Simulation summary

1. Y₁₆Mo₁₅O₄₈Te [#2]: HSE06 formation enthalpy -2.62 eV/atom